Relaxed structures from a DFT study of interstitial Co in Mg3CdTe4 (P-43m)

They can include metastable forms and reference structures, such as a clean host or a free molecule. Learned potentials proposed many of the starting structures, and made any amorphous part.

A periodic cell (Cd6CoMg18Te24, charge +2, atomic moments summing to 2.7 μB), relaxed in r2SCAN+rVV10:
49
Lattice="6.4584 -6.4584 6.4584 6.4584 -6.4584 -6.4584 6.4584 12.9167 0" pbc="T T T"
Te 11.307 4.771 -4.855
Te 8.054 -4.857 -4.784
Te 11.238 -1.695 -4.788
Te 8.095 1.623 -4.767
Mg 9.686 6.438 -3.378
Mg 9.717 -6.436 -3.223
Mg 6.506 -3.186 -3.239
Mg 9.645 -0.062 -3.207
Mg 6.424 3.178 -3.223
Mg 12.889 3.235 -3.196
Te 11.313 1.564 -1.675
Te 14.602 4.77 -1.677
Te 11.286 -11.276 -1.629
Te 11.295 -4.842 -1.599
Te 8.084 -1.674 -1.571
Te 14.537 -1.673 -1.626
Te 4.825 1.654 -1.578
Te 11.214 8.003 -1.562
Te 8.159 4.91 -1.537
Cd 12.9 -12.901 0.004
Mg 9.723 -9.689 0.02
Cd 6.674 -6.468 -0.014
Cd 12.909 -6.468 0.049
Mg 16.102 -3.259 0.021
Mg 9.741 -3.232 0.03
Mg 3.203 -3.094 -0.022
Cd 6.442 -0.018 0.007
Cd 12.916 -0.047 0.005
Mg 9.699 3.054 -0.021
Mg 3.163 3.206 0.02
Cd 6.207 6.446 0.002
Co 9.712 6.454 0.013
Te 11.231 4.88 1.538
Te 8.137 7.999 1.537
Te 4.813 -1.635 1.643
Te 8.079 1.602 1.639
Te 14.525 1.648 1.601
Te 11.271 -8.108 1.686
Te 8.112 -4.791 1.664
Te 11.312 -1.629 1.685
Mg 9.722 -6.415 3.241
Mg 6.448 -3.21 3.241
Mg 9.64 -0.048 3.231
Mg 6.455 3.184 3.242
Mg 12.963 3.184 3.274
Mg 9.684 6.438 3.351
Te 8.061 -8.042 4.784
Te 11.221 1.661 4.775
Te 8.064 -1.638 4.857

A periodic cell (Cd6CoMg18Te24, charge +1, atomic moments summing to 1.9 μB), relaxed in r2SCAN+rVV10:
49
Lattice="6.4584 -6.4584 6.4584 6.4584 -6.4584 -6.4584 6.4584 12.9167 0" pbc="T T T"
Cd 6.467 -6.469 -6.423
Te 8.077 -4.809 -4.784
Te 11.284 4.806 -4.791
Mg 9.665 0.013 -3.348
Mg 9.644 -6.496 -3.232
Mg 6.399 -3.256 -3.203
Mg 12.855 3.186 -3.175
Mg 9.721 6.469 -3.212
Mg 12.77 -3.145 -3.13
Te 14.61 -1.658 -1.69
Te 8.142 -1.612 -1.656
Te 8.076 4.823 -1.686
Te 11.3 -11.297 -1.613
Te 11.252 -4.877 -1.628
Te 4.812 1.645 -1.643
Te 14.534 4.773 -1.623
Te 11.273 8.094 -1.572
Te 8.082 11.286 -1.62
Te 11.196 1.506 -1.535
Mg 9.738 -9.667 0.008
Cd 6.498 -6.462 -0.001
Cd 12.943 -6.472 -0.007
Mg 9.675 -3.271 -0.013
Mg 16.181 -3.227 -0.002
Cd 6.41 0.003 -0.007
Cd 13.135 0.018 -0.009
Mg 3.198 3.213 0.004
Mg 9.675 3.296 -0.016
Cd 6.502 6.476 -0.026
Mg 9.649 9.693 0.03
Co 9.323 0.051 0.198
Te 11.244 -1.534 1.52
Te 8.1 -4.815 1.646
Te 14.513 -4.764 1.612
Te 4.826 -1.631 1.631
Te 4.824 4.838 1.577
Te 11.295 4.83 1.612
Te 11.309 -8.068 1.656
Te 8.061 1.715 1.689
Te 14.608 1.68 1.67
Te 8.058 8.096 1.673
Mg 9.675 -6.469 3.237
Mg 6.447 -3.241 3.233
Mg 12.855 -3.204 3.212
Mg 12.911 3.249 3.23
Mg 9.73 6.485 3.196
Mg 9.689 0.014 3.261
Te 8.1 -1.642 4.805
Te 11.301 1.633 4.82

A periodic cell (Cd6CoMg18Te24, charge +1, atomic moments summing to 1.9 μB), relaxed in r2SCAN+rVV10:
49
Lattice="6.4584 -6.4584 6.4584 6.4584 -6.4584 -6.4584 6.4584 12.9167 0" pbc="T T T"
Te 8.118 -4.861 -4.873
Te 11.284 -1.631 -4.823
Te 8.079 1.62 -4.807
Te 11.267 4.805 -4.812
Mg 9.694 -6.466 -3.158
Mg 6.444 -3.219 -3.214
Mg 12.916 -3.218 -3.227
Mg 9.708 0.013 -3.227
Mg 6.472 3.233 -3.229
Mg 12.916 3.209 -3.23
Mg 9.661 6.425 -3.218
Te 8.123 -1.66 -1.655
Te 11.295 8.061 -1.66
Te 11.288 -4.814 -1.63
Te 1.66 -1.609 -1.607
Te 14.542 -1.632 -1.621
Te 4.784 1.588 -1.594
Te 11.291 1.628 -1.617
Te 8.085 4.795 -1.605
Te 14.539 4.811 -1.634
Cd 12.914 -6.45 -0.001
Mg 9.706 -3.229 0.016
Mg 16.118 -3.233 0.011
Co 3.175 0.005 0.003
Cd 6.567 -0.005 -0.011
Cd 12.912 -0.012 0.02
Cd 19.248 -0.012 -0.028
Mg 9.715 3.228 0.018
Mg 16.126 3.224 0.007
Mg 3.227 3.309 -0.024
Cd 12.913 6.438 -0.001
Cd 6.462 6.457 0.002
Mg 9.702 9.618 -0.016
Te 11.294 -8.111 1.62
Te 8.083 -4.821 1.619
Te 4.788 -1.595 1.585
Te 8.103 1.647 1.648
Te 14.557 1.623 1.648
Te 8.096 8.088 1.632
Te 11.277 -1.642 1.667
Te 11.295 4.834 1.659
Mg 9.692 -6.464 3.168
Mg 6.474 -3.235 3.217
Mg 9.708 0.026 3.239
Mg 12.902 3.195 3.211
Mg 9.666 6.447 3.233
Te 4.801 -4.792 4.792
Te 8.07 -1.608 4.794
Te 11.289 1.651 4.852

A periodic cell (Cd6CoMg18Te24, atomic moments summing to 1.2 μB), relaxed in r2SCAN+rVV10 with forces of up to 0.11 eV/Å left:
49
Lattice="6.4584 -6.4584 6.4584 6.4584 -6.4584 -6.4584 6.4584 12.9167 0" pbc="T T T"
Cd 12.897 6.407 -6.426
Te 8.082 -4.87 -4.802
Te 11.308 -1.641 -4.797
Te 11.26 4.78 -4.804
Te 8.082 1.709 -4.703
Co 6.93 -0.46 -3.974
Mg 6.45 -3.256 -3.257
Mg 9.694 -0.002 -3.259
Mg 9.694 -6.484 -3.213
Mg 12.922 3.209 -3.212
Mg 9.688 6.452 -3.223
Te 8.011 -1.571 -1.692
Te 11.324 -4.877 -1.63
Te 14.585 -1.664 -1.624
Te 11.291 1.607 -1.631
Te 4.765 1.686 -1.571
Te 8.09 4.834 -1.622
Te 14.572 4.79 -1.62
Te 11.298 8.067 -1.63
Cd 13.014 -6.568 -0.078
Mg 9.695 -3.233 -0.09
Mg 9.743 -9.697 0.002
Mg 16.165 -3.289 -0.009
Cd 6.404 0.033 0.027
Cd 12.96 0.003 -0.013
Mg 9.691 3.217 -0.021
Cd 12.919 6.419 -0.006
Cd 6.486 6.452 0.032
Mg 9.687 9.666 -0.025
Mg 3.159 3.284 0.074
Te 8.102 -4.816 1.568
Te 4.805 -1.654 1.622
Te 11.279 -1.641 1.564
Te 8.098 1.633 1.622
Te 14.579 1.64 1.629
Te 11.277 4.805 1.633
Te 8.114 8.091 1.651
Te 11.203 -8.08 1.775
Mg 6.454 -3.267 3.169
Mg 9.719 -0.007 3.169
Mg 6.479 3.208 3.246
Mg 12.917 3.213 3.22
Mg 9.704 6.446 3.242
Mg 9.62 -6.388 3.299
Mg 12.842 -3.178 3.288
Te 8.146 -1.696 4.698
Te 4.86 -4.84 4.831
Te 11.299 1.591 4.817
Te 14.524 4.811 4.835

A periodic cell (Cd6CoMg18Te24, atomic moments summing to 1.2 μB), relaxed in r2SCAN+rVV10 with forces of up to 0.12 eV/Å left:
49
Lattice="6.4584 -6.4584 6.4584 6.4584 -6.4584 -6.4584 6.4584 12.9167 0" pbc="T T T"
Cd 6.466 -6.468 -6.421
Te 8.094 -4.832 -4.786
Te 8.134 1.619 -4.779
Te 11.305 4.808 -4.791
Mg 9.734 -6.451 -3.222
Mg 6.462 -3.231 -3.204
Mg 12.951 -3.219 -3.166
Mg 9.741 -0.06 -3.229
Mg 12.965 3.235 -3.205
Mg 6.503 3.274 -3.236
Mg 9.737 6.471 -3.21
Te 11.297 -11.294 -1.593
Te 8.139 -8.081 -1.615
Te 4.864 -4.832 -1.591
Te 11.28 -4.798 -1.598
Te 8.132 -1.662 -1.625
Te 14.565 -1.616 -1.581
Te 11.314 1.62 -1.65
Te 4.802 1.778 -1.622
Te 8.138 4.841 -1.621
Te 8.109 11.263 -1.572
Mg 9.722 -9.667 0.034
Cd 6.543 -6.433 0.039
Mg 3.261 -3.253 0.044
Mg 16.16 -3.233 0.028
Cd 6.527 -0.042 -0.001
Cd 12.946 0.043 0.036
Mg 3.164 3.25 0.021
Mg 9.774 3.266 -0.01
Cd 6.502 6.502 -0.02
Cd 12.894 -6.414 0.052
Mg 9.714 -3.214 0.061
Co 5.925 2.393 0.657
Te 4.904 4.764 1.57
Te 11.287 -8.064 1.697
Te 8.149 -4.817 1.71
Te 4.85 -1.659 1.661
Te 11.303 -1.586 1.664
Te 14.593 1.656 1.672
Te 8.19 1.76 1.704
Te 11.345 4.85 1.65
Te 8.122 8.073 1.67
Mg 9.707 -6.462 3.338
Mg 6.463 -3.241 3.267
Mg 9.664 -0.015 3.281
Mg 12.942 3.237 3.255
Mg 9.718 6.437 3.261
Te 11.287 1.643 4.83
Te 8.041 -1.599 4.868

A periodic cell (Cd6CoMg18Te24, charge +2, atomic moments summing to 2.7 μB), relaxed in r2SCAN+rVV10:
49
Lattice="6.4584 -6.4584 6.4584 6.4584 -6.4584 -6.4584 6.4584 12.9167 0" pbc="T T T"
Te 8.03 -4.813 -4.888
Te 11.236 -1.657 -4.812
Te 8.087 1.646 -4.835
Te 11.264 4.834 -4.819
Mg 9.644 -6.486 -3.406
Mg 12.829 3.166 -3.283
Mg 9.594 6.417 -3.269
Mg 6.456 -3.265 -3.238
Mg 9.689 0.026 -3.248
Te 8.029 -1.603 -1.71
Te 4.803 1.625 -1.672
Te 11.168 8.137 -1.731
Te 8.102 -8.019 -1.586
Te 11.19 -4.945 -1.591
Te 14.505 -1.683 -1.612
Te 11.244 1.65 -1.618
Te 8.031 4.811 -1.644
Cd 13.132 -6.499 -0.06
Mg 9.635 -3.113 -0.058
Mg 16.117 3.065 -0.062
Cd 12.609 6.445 -0.061
Co 9.656 -6.479 -0.044
Mg 16.163 -3.242 -0.012
Cd 6.417 0.002 -0.033
Cd 12.87 -0.017 -0.036
Mg 3.24 3.204 -0.014
Mg 9.581 3.197 -0.013
Cd 6.417 6.438 0.001
Mg 9.597 9.672 -0.019
Te 11.194 -8.034 1.493
Te 8.092 -4.933 1.487
Te 4.81 -1.687 1.57
Te 11.248 -1.648 1.602
Te 8.022 1.588 1.645
Te 14.496 1.612 1.598
Te 11.194 4.768 1.626
Te 8.053 8.078 1.642
Mg 6.395 -3.236 3.211
Mg 12.881 -3.226 3.197
Mg 9.695 0.006 3.194
Mg 12.869 3.192 3.198
Mg 6.464 3.26 3.182
Mg 9.6 6.399 3.214
Mg 9.644 -6.478 3.31
Te 8.127 -1.72 4.731
Te 11.271 8.027 4.744
Te 11.263 1.61 4.816
Te 14.486 4.795 4.79
Cd 12.872 6.421 6.427

A periodic cell (Cd6CoMg18Te24, charge +2, atomic moments summing to 2.7 μB), relaxed in r2SCAN+rVV10 with forces of up to 0.17 eV/Å left:
49
Lattice="6.4584 -6.4584 6.4584 6.4584 -6.4584 -6.4584 6.4584 12.9167 0" pbc="T T T"
Cd 12.923 6.442 -6.411
Te 11.25 -1.721 -4.755
Te 11.297 4.773 -4.803
Te 8.063 -4.882 -4.737
Te 8.1 1.602 -4.723
Mg 9.693 6.442 -3.309
Mg 9.763 -6.447 -3.201
Mg 12.938 -3.29 -3.187
Mg 6.496 -3.222 -3.191
Mg 9.648 -0.097 -3.175
Mg 6.418 3.16 -3.19
Mg 12.878 3.241 -3.147
Te 8.198 -8.175 -1.668
Te 11.327 1.529 -1.653
Te 11.329 -4.858 -1.562
Te 14.57 -1.688 -1.611
Te 8.077 11.285 -1.62
Te 8.1 -1.717 -1.537
Te 4.842 1.624 -1.535
Te 8.159 4.891 -1.49
Te 11.236 7.964 -1.476
Mg 9.752 -9.74 0.035
Cd 6.772 -6.479 0.013
Mg 3.216 -3.129 0.049
Cd 6.482 -0.039 0.039
Cd 12.972 -0.044 0.024
Mg 9.719 3.026 -0.003
Cd 6.213 6.441 0.049
Cd 12.929 -6.5 0.086
Mg 16.102 -3.27 0.071
Mg 9.783 -3.243 0.072
Mg 3.173 3.175 0.061
Co 9.66 6.451 0.08
Te 11.288 4.852 1.52
Te 8.138 7.976 1.612
Te 11.283 -8.148 1.711
Te 8.175 -4.812 1.72
Te 4.853 -1.658 1.679
Te 11.351 -1.621 1.709
Te 8.11 1.585 1.677
Te 14.544 1.648 1.652
Mg 9.749 -6.471 3.3
Mg 6.481 -3.24 3.277
Mg 9.67 -0.064 3.272
Mg 12.947 3.186 3.301
Mg 9.751 6.373 3.343
Te 11.229 1.658 4.826
Te 11.32 8.051 4.845
Te 8.09 -1.66 4.893

A periodic cell (Cd6CoMg18Te24, charge +1, atomic moments summing to 1.9 μB), relaxed in r2SCAN+rVV10:
49
Lattice="6.4584 -6.4584 6.4584 6.4584 -6.4584 -6.4584 6.4584 12.9167 0" pbc="T T T"
Te 11.327 4.856 -4.881
Te 8.116 -4.814 -4.806
Te 8.129 1.666 -4.81
Co 9.779 3.418 -3.38
Mg 9.681 -0.077 -3.255
Mg 12.973 3.228 -3.25
Mg 9.665 6.477 -3.253
Mg 9.715 -6.465 -3.228
Mg 6.446 -3.232 -3.241
Te 14.545 -1.61 -1.661
Te 4.804 1.643 -1.666
Te 11.231 1.668 -1.709
Te 8.092 4.796 -1.664
Te 11.266 8.085 -1.665
Te 8.097 -8.084 -1.648
Te 11.282 -4.79 -1.636
Te 8.076 -1.642 -1.646
Cd 12.869 -6.478 -0.055
Mg 16.143 -3.221 -0.059
Mg 9.696 -9.654 -0.002
Cd 6.456 -6.442 -0.035
Mg 3.255 -3.222 -0.012
Mg 9.657 -3.23 0
Cd 6.443 0.016 -0.043
Cd 12.93 -0.001 -0.007
Mg 3.235 3.226 -0.009
Mg 9.674 3.227 0.028
Cd 6.415 6.532 0.017
Te 11.29 -8.071 1.639
Te 8.068 -4.819 1.627
Te 4.831 -1.616 1.611
Te 11.264 -1.607 1.596
Te 8.08 1.622 1.616
Te 14.544 1.648 1.598
Te 4.852 4.813 1.602
Te 11.29 4.829 1.604
Te 8.121 8.086 1.609
Mg 9.667 -6.448 3.208
Mg 6.459 -3.197 3.213
Mg 12.865 -3.217 3.198
Mg 9.669 -0.002 3.209
Mg 6.474 3.224 3.214
Mg 12.912 3.239 3.195
Mg 9.712 6.451 3.209
Te 4.807 -4.793 4.804
Te 8.102 -1.622 4.832
Te 11.28 1.637 4.782
Te 14.559 4.802 4.801
Cd 6.586 -6.323 6.322

A periodic cell (Cd6CoMg18Te24, charge +1, atomic moments summing to 1.9 μB), relaxed in r2SCAN+rVV10:
49
Lattice="6.4584 -6.4584 6.4584 6.4584 -6.4584 -6.4584 6.4584 12.9167 0" pbc="T T T"
Te 8.049 -4.862 -4.851
Te 11.217 -1.653 -4.812
Te 11.243 4.764 -4.783
Mg 9.653 -6.468 -3.238
Mg 6.45 -3.249 -3.24
Mg 12.838 -3.248 -3.211
Mg 9.619 0.003 -3.245
Mg 9.599 6.512 -3.22
Mg 12.907 3.169 -3.143
Te 14.486 -1.624 -1.651
Te 17.702 1.639 -1.651
Te 8.077 4.796 -1.67
Te 11.293 8.04 -1.66
Te 11.212 -4.834 -1.615
Te 8.066 -1.651 -1.641
Te 4.782 1.612 -1.614
Te 11.218 1.602 -1.625
Te 14.542 4.807 -1.631
Te 8.116 11.193 -1.642
Co 6.12 10.117 -0.312
Cd 12.842 -6.465 0.013
Mg 3.313 -3.296 0.025
Mg 9.646 -3.219 0.024
Mg 16.021 -3.213 -0.001
Cd 6.444 -0.024 -0.011
Cd 12.837 -0.035 0.008
Cd 19.323 0.032 -0.042
Mg 3.185 3.217 -0.006
Mg 9.652 3.219 0.001
Mg 16.128 3.228 0.011
Cd 6.458 6.336 0.027
Cd 12.91 6.421 0.002
Te 8.035 -4.826 1.64
Te 14.48 -4.826 1.632
Te 4.811 -1.634 1.643
Te 14.5 1.618 1.595
Te 8.031 1.659 1.633
Te 11.23 4.83 1.63
Te 8.042 8.1 1.603
Te 11.241 -8.111 1.664
Te 11.216 -1.616 1.686
Mg 9.675 -6.407 3.186
Mg 6.45 -3.204 3.247
Mg 12.849 -3.249 3.234
Mg 9.594 0.033 3.218
Mg 12.87 3.219 3.156
Mg 9.646 6.456 3.234
Te 8.065 -1.605 4.851
Te 11.298 1.656 4.896

A periodic cell (Cd6CoMg18Te24, atomic moments summing to 1.2 μB), relaxed in r2SCAN+rVV10 with forces of up to 0.13 eV/Å left:
49
Lattice="6.4584 -6.4584 6.4584 6.4584 -6.4584 -6.4584 6.4584 12.9167 0" pbc="T T T"
Cd 6.558 -6.312 -6.385
Te 11.313 4.902 -4.857
Te 11.246 -1.628 -4.84
Te 8.107 1.669 -4.816
Te 8.125 -4.733 -4.68
Mg 9.669 6.48 -3.263
Mg 9.678 -6.452 -3.165
Mg 6.407 -3.173 -3.17
Mg 12.834 -3.23 -3.211
Mg 9.652 -0.02 -3.225
Mg 12.868 3.246 -3.248
Te 14.515 -1.652 -1.659
Te 11.242 1.633 -1.656
Te 8.065 4.853 -1.67
Te 11.229 -4.803 -1.557
Te 8.067 -1.624 -1.574
Te 4.805 1.665 -1.634
Te 14.521 4.807 -1.628
Te 11.205 8.135 -1.626
Cd 12.813 6.422 -0.07
Mg 9.693 -9.657 0.023
Cd 12.912 -6.423 0.035
Mg 3.171 -3.166 0.017
Mg 16.158 -3.179 0
Cd 6.413 0.022 0.014
Cd 12.873 -0.024 -0.042
Mg 3.176 3.23 -0.008
Mg 9.6 3.199 -0.049
Cd 6.406 6.46 -0.037
Mg 9.617 -3.236 0.09
Te 4.784 -1.606 1.649
Te 14.527 1.61 1.566
Te 8.028 1.655 1.65
Te 11.191 4.798 1.577
Te 8.017 8.119 1.584
Te 11.259 -8.048 1.658
Te 7.95 -4.9 1.681
Te 11.235 -1.619 1.652
Mg 12.841 3.175 3.118
Mg 9.582 6.441 3.143
Mg 12.897 -3.214 3.216
Mg 9.63 0.023 3.233
Mg 9.649 -6.423 3.275
Mg 6.415 -3.204 3.268
Co 6.868 -5.978 3.958
Te 14.491 4.757 4.685
Te 11.156 8.099 4.711
Te 8.052 -1.607 4.835
Te 11.236 1.649 4.802

A periodic cell (Cd6CoMg18Te24, atomic moments summing to 1.2 μB), relaxed in r2SCAN+rVV10 with forces of up to 0.18 eV/Å left:
49
Lattice="6.4584 -6.4584 6.4584 6.4584 -6.4584 -6.4584 6.4584 12.9167 0" pbc="T T T"
Cd 12.922 6.436 -6.409
Te 8.062 -4.825 -4.814
Te 11.222 -1.641 -4.826
Te 11.224 4.824 -4.785
Mg 9.655 -6.477 -3.242
Mg 6.422 -3.218 -3.242
Mg 12.863 -3.236 -3.242
Mg 9.659 0.023 -3.229
Mg 6.474 3.243 -3.224
Mg 12.854 3.225 -3.214
Mg 9.64 6.473 -3.213
Te 11.239 -4.832 -1.65
Te 8.067 -1.627 -1.653
Te 4.8 1.656 -1.669
Te 14.503 -1.658 -1.646
Te 11.231 1.65 -1.594
Te 8.102 4.814 -1.592
Te 14.55 4.778 -1.643
Te 11.241 8.118 -1.637
Cd 6.474 -6.439 -0.083
Cd 12.905 -6.452 -0.041
Mg 9.669 -3.215 -0.019
Mg 16.128 -3.22 -0.003
Cd 6.434 0.025 -0.048
Cd 12.879 -0.02 -0.013
Mg 3.183 3.218 -0.019
Mg 16.127 3.154 0.001
Cd 6.397 6.426 -0.027
Mg 9.62 9.673 0.019
Mg 9.696 3.255 0.093
Te 11.282 -8.113 1.567
Te 8.073 -4.816 1.601
Te 14.524 -4.824 1.615
Te 11.265 -1.65 1.638
Te 4.786 -1.605 1.575
Te 8.056 1.635 1.636
Te 14.495 1.61 1.627
Te 7.988 8.096 1.604
Te 11.315 4.94 1.691
Mg 9.721 -6.441 3.144
Mg 6.424 -3.195 3.153
Mg 9.654 -0.014 3.209
Mg 12.875 3.209 3.238
Mg 9.565 6.478 3.208
Co 12.357 5.824 4.043
Te 8.155 -8.133 4.693
Te 11.223 8.097 4.683
Te 8.057 -1.649 4.791
Te 11.23 1.618 4.811

A periodic cell (Cd6CoMg18Te24, charge -1, atomic moments summing to 1.8 μB), relaxed in r2SCAN+rVV10 with forces of up to 0.11 eV/Å left:
49
Lattice="6.4584 -6.4584 6.4584 6.4584 -6.4584 -6.4584 6.4584 12.9167 0" pbc="T T T"
Te 11.449 4.934 -4.964
Te 11.21 -1.734 -4.858
Te 8.151 1.588 -4.861
Te 8.009 -4.955 -4.567
Mg 12.815 3.266 -3.291
Mg 9.813 6.337 -3.289
Mg 12.87 -3.279 -3.24
Mg 9.702 -0.044 -3.235
Mg 9.662 -6.576 -3.117
Mg 6.407 -3.276 -3.12
Te 4.894 1.694 -1.687
Te 8.124 4.814 -1.655
Te 11.323 -4.92 -1.614
Te 14.523 -1.757 -1.621
Te 8.063 -1.614 -1.619
Te 17.535 1.516 -1.567
Te 11.286 1.596 -1.64
Te 14.511 4.707 -1.554
Te 8.084 11.107 -1.589
Te 11.24 8.025 -1.543
Mg 9.719 -3.239 -0.079
Cd 6.366 -0.078 0.044
Cd 12.962 -0.028 -0.038
Mg 9.684 3.199 -0.029
Cd 6.409 6.377 -0.021
Cd 12.882 6.369 0.027
Cd 12.924 -6.549 0.059
Mg 16.255 -3.174 0.086
Mg 3.05 3.008 0.122
Mg 16.106 3.158 0.095
Mg 9.63 9.594 0.082
Te 8.133 -4.807 1.573
Te 11.294 -1.658 1.599
Te 8.039 1.63 1.577
Te 11.265 -8.126 1.696
Te 4.804 -1.727 1.707
Te 14.537 1.529 1.697
Te 11.253 4.753 1.681
Te 7.996 8.003 1.666
Mg 9.718 0.059 3.135
Mg 13.008 -3.224 3.157
Mg 9.595 6.376 3.24
Mg 9.592 -6.527 3.34
Mg 12.92 3.152 3.26
Mg 6.355 -3.43 3.355
Co 8.933 -3.945 4.011
Te 8.166 -1.589 4.732
Te 11.252 1.598 4.837
Cd 7.438 -5.465 5.498

A periodic cell (Cd6CoMg18Te24, charge +1, atomic moments summing to 1.9 μB), relaxed in r2SCAN+rVV10:
49
Lattice="6.4584 -6.4584 6.4584 6.4584 -6.4584 -6.4584 6.4584 12.9167 0" pbc="T T T"
Te 8.08 -4.838 -4.839
Te 11.309 4.814 -4.834
Co 9.886 -3.421 -3.408
Mg 9.731 -6.494 -3.285
Mg 6.376 -3.262 -3.269
Mg 9.707 0.066 -3.273
Mg 9.691 6.44 -3.258
Mg 12.935 3.211 -3.245
Te 8.136 -8.11 -1.688
Te 1.696 -1.689 -1.669
Te 8.172 -1.726 -1.745
Te 14.579 -1.671 -1.681
Te 4.864 1.582 -1.652
Te 8.134 4.751 -1.672
Te 11.308 -4.841 -1.641
Te 11.308 1.62 -1.648
Te 11.285 8.05 -1.642
Cd 12.958 -0.034 -0.054
Cd 6.593 6.483 -0.118
Cd 13.044 -6.592 0.001
Mg 9.714 -3.255 0.043
Mg 16.174 -3.228 -0.024
Cd 6.509 -0.054 -0.044
Mg 3.282 3.172 -0.02
Mg 9.732 3.203 0.004
Mg 16.141 3.202 -0.028
Cd 12.951 6.409 -0.05
Mg 9.708 9.639 0.006
Te 11.272 -8.089 1.583
Te 8.096 -4.858 1.604
Te 14.544 -4.818 1.583
Te 4.87 -1.664 1.593
Te 11.312 -1.634 1.606
Te 8.123 1.58 1.596
Te 14.562 1.602 1.601
Te 4.842 4.83 1.618
Te 11.325 4.803 1.617
Te 8.109 8.053 1.643
Mg 9.698 -6.461 3.203
Mg 6.48 -3.265 3.201
Mg 12.906 -3.25 3.201
Mg 9.73 -0.015 3.208
Mg 6.507 3.19 3.177
Mg 12.939 3.192 3.202
Mg 9.735 6.426 3.215
Te 4.852 -4.834 4.817
Te 8.162 -1.699 4.776
Te 11.303 1.61 4.821
Cd 12.893 6.333 6.334

A periodic cell (Cd6CoMg18Te24, atomic moments summing to 1.2 μB), relaxed in r2SCAN+rVV10:
49
Lattice="6.4584 -6.4584 6.4584 6.4584 -6.4584 -6.4584 6.4584 12.9167 0" pbc="T T T"
Te 8.102 -4.787 -4.793
Te 11.233 -1.633 -4.783
Te 11.258 4.832 -4.786
Mg 9.684 -6.432 -3.225
Mg 6.443 -3.224 -3.225
Co 9.699 -3.216 -3.226
Mg 12.892 -3.223 -3.23
Mg 9.672 0.041 -3.227
Mg 12.906 3.243 -3.2
Mg 9.662 6.477 -3.203
Te 8.126 -1.657 -1.676
Te 11.281 -11.256 -1.606
Te 8.088 -8.064 -1.626
Te 4.807 -4.804 -1.62
Te 11.247 -4.784 -1.64
Te 1.627 -1.618 -1.61
Te 14.538 -1.633 -1.632
Te 11.27 1.644 -1.614
Te 4.803 1.654 -1.632
Te 8.075 4.823 -1.613
Cd 12.928 -6.489 -0.01
Mg 3.22 -3.214 0.027
Mg 9.671 -3.224 0.001
Mg 16.127 -3.214 0.018
Cd 6.44 0.018 -0.019
Cd 12.911 0.003 0.006
Cd 19.336 -0.013 0.015
Mg 3.229 3.232 0.041
Mg 9.683 3.24 0.024
Mg 16.122 3.249 0.018
Cd 6.476 6.488 0.019
Cd 12.9 6.472 0.002
Te 11.266 -8.071 1.64
Te 8.075 -4.813 1.636
Te 14.513 -4.811 1.631
Te 4.826 -1.615 1.64
Te 11.261 -1.62 1.633
Te 8.075 1.638 1.637
Te 14.532 1.647 1.651
Te 11.278 4.84 1.656
Te 8.095 8.11 1.675
Mg 9.667 -6.441 3.238
Mg 6.451 -3.216 3.236
Mg 12.891 -3.209 3.234
Mg 9.68 0.017 3.235
Mg 12.903 3.241 3.255
Mg 9.69 6.469 3.26
Te 8.106 -1.641 4.827
Te 11.266 1.641 4.851

A periodic cell (Cd12CoMg36Te48, charge +1, atomic moments summing to 1.9 μB), relaxed in r2SCAN+rVV10:
97
Lattice="6.4584 12.9167 6.4584 6.4584 6.4584 -12.9167 -6.4584 12.9167 -6.4584" pbc="T T T"
Co 3.243 22.602 -16.115
Te 4.796 21.035 -14.576
Te 1.621 17.731 -14.541
Mg 3.222 16.134 -12.918
Cd -0.016 19.371 -12.914
Mg 3.211 22.614 -12.843
Te 4.82 11.284 -11.297
Te 1.63 14.551 -11.281
Te -1.643 17.737 -11.285
Te 4.808 17.748 -11.289
Te 1.62 20.992 -11.267
Te 4.834 24.205 -11.278
Mg 6.405 9.692 -9.689
Mg 3.216 12.906 -9.701
Mg -0.011 16.141 -9.699
Mg 6.465 16.162 -9.697
Mg 3.222 19.37 -9.667
Mg 0.001 22.601 -9.674
Mg 6.452 22.604 -9.671
Mg 3.232 25.825 -9.673
Mg 6.457 29.051 -9.687
Te 4.814 8.085 -8.097
Te 1.633 11.277 -8.103
Te 8.1 11.263 -8.098
Te -1.636 14.545 -8.101
Te 4.818 14.556 -8.126
Te 1.62 17.722 -8.081
Te 8.092 17.746 -8.095
Te 4.814 21.008 -8.089
Te 1.629 24.196 -8.089
Te 8.088 24.203 -8.094
Te 4.817 27.472 -8.094
Mg 3.217 9.681 -6.469
Cd 0.005 12.913 -6.476
Mg -3.229 16.15 -6.508
Mg 3.242 16.141 -6.456
Mg 9.695 16.162 -6.466
Cd 0.053 19.45 -6.515
Cd 6.458 19.38 -6.458
Mg 3.224 22.603 -6.456
Mg 9.668 22.607 -6.458
Cd 6.451 25.836 -6.459
Cd 6.399 12.992 -6.411
Te 1.636 8.09 -4.829
Te -1.623 11.274 -4.839
Te 4.835 11.264 -4.841
Te 1.648 14.535 -4.836
Te -4.803 14.564 -4.802
Te 8.118 14.55 -4.829
Te -1.642 17.724 -4.818
Te 4.829 17.735 -4.831
Te 11.289 17.75 -4.816
Te 1.634 21.011 -4.798
Te 8.09 21.01 -4.824
Te 4.82 24.197 -4.829
Mg 3.218 6.448 -3.241
Mg -0.002 9.675 -3.238
Mg -3.239 12.84 -3.24
Mg 3.25 12.913 -3.24
Mg 6.46 16.141 -3.237
Mg 0.066 16.156 -3.248
Mg 3.245 19.365 -3.227
Mg 9.669 19.373 -3.229
Mg -0.007 22.621 -3.223
Mg 6.453 22.603 -3.238
Mg 3.231 25.834 -3.245
Te 1.632 11.286 -1.655
Te 1.622 4.825 -1.638
Te -1.644 8.099 -1.645
Te 4.794 8.096 -1.638
Te 4.827 14.548 -1.646
Te 1.641 17.744 -1.627
Te 8.087 17.735 -1.64
Te -1.637 21.016 -1.638
Te 4.823 21.013 -1.642
Te 1.645 24.208 -1.629
Cd -0.011 6.468 -0.014
Mg 3.222 9.703 0.008
Cd 6.46 12.923 -0.001
Mg 3.246 16.146 -0.007
Mg 9.68 16.146 -0.004
Cd 0.005 19.388 0.001
Cd 6.458 19.376 -0.008
Mg 3.231 22.593 -0.002
Cd 0.06 12.873 0.054
Te 1.627 8.095 1.628
Te 4.823 11.289 1.634
Te 1.638 14.572 1.637
Te 8.094 14.552 1.633
Te 4.824 17.744 1.628
Te 1.639 21.013 1.638
Mg 3.225 6.492 3.223
Mg 3.226 12.914 3.226
Mg 6.459 16.149 3.211
Mg 3.228 19.368 3.226
Te 4.811 14.573 4.811
Cd 6.395 12.883 6.393
